Task: estimate the HSE06 on r2SCAN geometries result for a Ga atom (bonded to 6 O; 3.99 Å from the defect) at interstitial H (charge -1; as H on metal; nearest metals Ga at 1.5 Å, Ga at 1.9 Å, Ga at 2.8 Å, In at 3.0 Å and Ga at 3.1 Å) in amorphous In-Ga oxide (In:Ga = 1:2) (remark: such values missed their lab check; a learned potential made the glass; usually not the lowest form at this charge).
Answer: ⁷¹Ga quadrupolar coupling constant C_Q -24.5 MHz

Q: What does LAK on r2SCAN geometries give for a Ga atom (bonded to 4 O; to 5 O without the defect; 2.10 Å from the defect) at an O vacancy (charge 0; the missing O was bonded to 2 In and 2 Ga; nearest metals In at 1.9 Å, Ga at 2.1 Å, Ga at 2.2 Å, In at 2.4 Å and Zn at 2.9 Å) in amorphous 2:1:2 indium-gallium-zinc oxide (remark: such values missed their lab check; a learned potential made the glass; it may ionize in a larger cell)?
A: The ⁷¹Ga quadrupolar coupling constant C_Q is 30.8 MHz.

Q: What does r²SCAN give for a Ga atom (bonded to 4 O; 3.72 Å from the defect) at an O vacancy holding two H (charge 0; as two H on metals; the missing O was bonded to 1 Ga and 3 Zn; nearest metals Zn at 1.6 Å, Ga at 2.0 Å, Zn at 2.2 Å, Zn at 2.3 Å and Ga at 3.3 Å) in amorphous Ga-Zn oxide (Ga:Zn = 1:5) (remark: such values missed their lab check; a learned potential made the glass)?
A: The ⁷¹Ga quadrupolar coupling constant C_Q is -17.3 MHz and the asymmetry parameter η of the electric field gradient tensor is 0.07.

Task: estimate the r²SCAN result for a Ga atom (bonded to 6 O; 3.65 Å from the defect) at an O vacancy holding one H (charge +1; as H on metal; the missing O was bonded to 1 In, 2 Ga and 1 Zn; nearest metals Ga at 1.9 Å, In at 2.4 Å, Zn at 2.5 Å, Ga at 2.6 Å and Ga at 3.5 Å) in amorphous In-Ga-Zn oxide (In:Ga:Zn = 3:2:1) (remark: such values missed their lab check; a learned potential made the glass).
Answer: ⁷¹Ga quadrupolar coupling constant C_Q 15.1 MHz and asymmetry parameter η of the electric field gradient tensor 0.73

Q: What does LAK on r2SCAN geometries give for a Ga atom (bonded to 5 O; 3.93 Å from the defect) at an O vacancy with one H 2.3 Å away (charge +1; as H on metal; the missing O was bonded to 1 In, 1 Ga and 1 Zn; the metals nearest to the vacant site are In at 2.1 Å, Zn at 2.4 Å, Ga at 3.3 Å, In at 3.5 Å and Zn at 3.7 Å) in low-density amorphous structure of InGaZnO4 at 5.24 grams per cubic centimetre (remark: such values missed their lab check; a learned potential made the glass; includes a lasting rearrangement of the glass)?
A: The ⁷¹Ga quadrupolar coupling constant C_Q is 17.6 MHz.

Task: estimate the r²SCAN result for a Ga atom (bonded to 5 O; 2.40 Å from the defect) at interstitial H (charge -1; as a hydroxyl; nearest metals Ga at 2.4 Å, Ga at 2.5 Å, In at 2.6 Å, Ga at 2.7 Å and In at 2.9 Å) in amorphous 2:3:1 indium-gallium-zinc oxide (remark: such values missed their lab check; a learned potential made the glass; it may ionize in a larger cell; metals trap two of the electrons, and in HSE06 such forms are almost never as stable as charge +1).
Answer: ⁷¹Ga quadrupolar coupling constant C_Q -21.4 MHz and asymmetry parameter η of the electric field gradient tensor 0.42

Task: estimate the LAK on r2SCAN geometries result for a Ga atom (bonded to 4 O at 1.83 to 1.88 Å) (the higher in coupling of 2 such) in amorphous Ga-Zn mixed oxide with a molar Ga-to-Zn ratio of 1:1 (pristine, quenched model 8) (remark: such values missed their lab check; a learned potential made the glass).
Answer: ⁷¹Ga quadrupolar coupling constant C_Q 13.3 MHz

Task: estimate the LAK on r2SCAN geometries result for a Ga atom (bonded to 5 O; 3.60 Å from the defect) at an O vacancy (charge +2; the missing O was bonded to 2 In and 1 Ga; nearest metals Ga at 2.0 Å, In at 2.0 Å, In at 2.5 Å, In at 3.4 Å and In at 3.4 Å) in amorphous In-Ga mixed oxide with a molar In-to-Ga ratio of 2:1 (remark: such values missed their lab check; a learned potential made the glass).
Answer: ⁷¹Ga quadrupolar coupling constant C_Q 14.9 MHz

Task: estimate the r²SCAN result for a Ga atom (bonded to 5 O; 3.63 Å from the defect) at an O vacancy holding one H (charge +1; as H on metal; the missing O was bonded to 1 Ga and 2 Zn; nearest metals Ga at 1.7 Å, Zn at 1.9 Å, Zn at 3.3 Å, Zn at 3.3 Å and Ga at 3.3 Å) in amorphous Ga-Zn mixed oxide with a molar Ga-to-Zn ratio of 1:2 (remark: such values missed their lab check; a learned potential made the glass).
Answer: ⁷¹Ga quadrupolar coupling constant C_Q -11.2 MHz and asymmetry parameter η of the electric field gradient tensor 0.84

Q: What does HSE06 on r2SCAN geometries give for a Ga atom (bonded to 4 O; to 6 O without the defect; 2.25 Å from the defect) at an O vacancy with one H 2.5 Å away (charge -1; as H on metal; the missing O was bonded to 2 In, 1 Ga and 1 Zn; the metals nearest to the vacant site are In at 1.8 Å, In at 1.9 Å, Ga at 2.3 Å, Zn at 2.5 Å and Zn at 3.7 Å) in amorphous In-Ga-Zn oxide (In:Ga:Zn = 1:3:2) (remark: such values missed their lab check; a learned potential made the glass; metals trap two of the electrons, and in HSE06 such forms are almost never as stable as charge +1)?
A: The ⁷¹Ga quadrupolar coupling constant C_Q is 30.5 MHz.

Task: estimate the r²SCAN result for a Ga atom (bonded to 5 O; 3.29 Å from the defect) at an O vacancy holding two H (charge +2; as one H on metal and a hydroxyl; the missing O was bonded to 2 Ga and 1 Zn; nearest metals Ga at 1.7 Å, Zn at 2.0 Å, Ga at 2.5 Å, Zn at 2.9 Å and Ga at 3.1 Å) in amorphous Ga-Zn mixed oxide with a molar Ga-to-Zn ratio of 2:1 (remark: such values missed their lab check; a learned potential made the glass; includes a lasting rearrangement of the glass).
Answer: ⁷¹Ga quadrupolar coupling constant C_Q 15.9 MHz and asymmetry parameter η of the electric field gradient tensor 0.29

Task: estimate the LAK on r2SCAN geometries result for a Ga atom (bonded to 4 O; 3.60 Å from the defect) at an O vacancy holding two H (charge 0; as two H on metals; the missing O was bonded to 1 In, 1 Ga and 1 Zn; nearest metals Ga at 1.7 Å, Zn at 2.1 Å, In at 2.3 Å, Ga at 3.3 Å and Ga at 3.7 Å) in amorphous 1:4:1 indium-gallium-zinc oxide (remark: such values missed their lab check; a learned potential made the glass).
Answer: ⁷¹Ga quadrupolar coupling constant C_Q -15.1 MHz

Q: What does LAK on r2SCAN geometries give for a Ga atom (bonded to 4 O at 1.80 to 1.85 Å) (the lower in coupling of 2 such) in a-Ga2O3 (pristine, quenched model 6) (remark: such values missed their lab check; a learned potential made the glass)?
A: The ⁷¹Ga quadrupolar coupling constant C_Q is -12.2 MHz.

Task: estimate the r2SCAN with semicore states result for a Ga atom (bonded to 6 O at 1.89 to 2.19 Å) (the higher in coupling of 2 such) in amorphous Ga-Zn mixed oxide with a molar Ga-to-Zn ratio of 5:1 (pristine, quenched model 6) (remark: such values missed their lab check; a learned potential made the glass).
Answer: ⁷¹Ga quadrupolar coupling constant C_Q 26.7 MHz

Q: What does HSE06 on r2SCAN geometries give for a Ga atom (bonded to 4 O; 2.38 Å from the defect) at interstitial H (charge +1; as a hydroxyl; nearest metals Zn at 2.4 Å, Ga at 2.4 Å, In at 2.4 Å, In at 2.5 Å and Zn at 2.6 Å) in amorphous 5:1:3 indium-gallium-zinc oxide (remark: such values missed their lab check; a learned potential made the glass)?
A: The ⁷¹Ga quadrupolar coupling constant C_Q is -8.4 MHz.

Task: estimate the HSE06 on r2SCAN geometries result for a Ga atom (bonded to 5 O; 3.04 Å from the defect) at an O vacancy holding two H (charge 0; as two H on metals; the missing O was bonded to 3 In; nearest metals In at 1.9 Å, In at 2.1 Å, In at 2.3 Å, In at 3.1 Å and Ga at 3.4 Å) in amorphous In-Ga-Zn oxide (In:Ga:Zn = 2:1:1) (remark: such values missed their lab check; a learned potential made the glass).
Answer: ⁷¹Ga quadrupolar coupling constant C_Q 17.3 MHz

Q: What does HSE06 on r2SCAN geometries give for a Ga atom (bonded to 5 O; 3.61 Å from the defect) at interstitial H (charge +1; as a hydroxyl; nearest metals Ga at 2.5 Å, In at 2.7 Å, In at 2.7 Å, Ga at 2.8 Å and In at 3.1 Å) in amorphous In-Ga mixed oxide with a molar In-to-Ga ratio of 1:1 (remark: such values missed their lab check; a learned potential made the glass; the sign means little, as η is near 1)?
A: The ⁷¹Ga quadrupolar coupling constant C_Q is 14.6 MHz.

Task: estimate the r2SCAN with semicore states result for a Ga atom (bonded to 4 O at 1.80 to 1.87 Å) in amorphous 1:3:6 indium-gallium-zinc oxide (pristine, quenched model 6) (remark: such values missed their lab check; a learned potential made the glass).
Answer: ⁷¹Ga quadrupolar coupling constant C_Q 20.4 MHz

Task: estimate the r2SCAN with semicore states result for a Ga atom (bonded to 4 O at 1.81 to 1.85 Å) in amorphous In-Ga mixed oxide with a molar In-to-Ga ratio of 3:1 (pristine, quenched model 5) (remark: such values missed their lab check; a learned potential made the glass; the sign means little, as η is near 1).
Answer: ⁷¹Ga quadrupolar coupling constant C_Q -13.8 MHz

Task: estimate the r²SCAN result for a Ga atom (neighbours O at 1.79, 1.79, 1.87 and 1.94 Å; nearest metal Ga at 2.69 Å; 2.29 Å from the defect) at interstitial H (charge +1; as a hydroxyl; nearest metals Ga at 2.3 Å, Ga at 2.5 Å, In at 2.5 Å, Ga at 2.6 Å and Ga at 3.0 Å) in amorphous In-Ga mixed oxide with a molar In-to-Ga ratio of 1:5 (remark: such values missed their lab check; a learned potential made the glass).
Answer: ⁷¹Ga quadrupolar coupling constant C_Q 30.9 MHz and asymmetry parameter η of the electric field gradient tensor 0.56

Q: What does LAK on r2SCAN geometries give for a Ga atom (bonded to 5 O at 1.89 to 2.05 Å) in amorphous 1:2:1 indium-gallium-zinc oxide (pristine, quenched model 8) (remark: such values missed their lab check; a learned potential made the glass)?
A: The ⁷¹Ga quadrupolar coupling constant C_Q is -10.5 MHz.

Task: estimate the r2SCAN with semicore states result for a Ga atom (bonded to 4 O at 1.83 to 1.88 Å) in amorphous 4:1:1 indium-gallium-zinc oxide (pristine, quenched model 7) (remark: such values missed their lab check; a learned potential made the glass).
Answer: ⁷¹Ga quadrupolar coupling constant C_Q 12.7 MHz

Q: What does r²SCAN give for a Ga atom (neighbours O at 1.82, 1.88 and 1.92 Å; H at 1.62 Å; nearest metal Ga at 3.09 Å; 1.62 Å from the defect) at an O vacancy holding two H (charge +2; as one H on metal and a hydroxyl; the missing O was bonded to 2 In and 1 Ga; nearest metals Ga at 1.7 Å, In at 2.3 Å, In at 2.9 Å, In at 3.3 Å and Zn at 3.4 Å) in amorphous 3:1:1 indium-gallium-zinc oxide (remark: such values missed their lab check; a learned potential made the glass; includes a lasting rearrangement of the glass)?
A: The ⁷¹Ga quadrupolar coupling constant C_Q is 16.8 MHz and the asymmetry parameter η of the electric field gradient tensor is 0.62.